Calculated properties

crystal	symmetry	system	theory	heat of formation [eV per atom]
AlRu4Nb2Ti	#160	R3m order with 25% unlike pairs	SevenNet-l3i5 (machine-learned potential)	-0.6
Hf3N4	Pnma	-	MACE-MPA-0 (machine-learned potential)	-1.7